Calculated properties

With r2SCAN+rVV10, we obtain for Au1 Co2 Na1 O4 (C2/m) (remark: doubtful: it includes the strain energy of another functional's geometry) an AuCoO2–NaCoO2 mixing energy (P63/mmc endmembers as reference) of 105.8 meV/atom.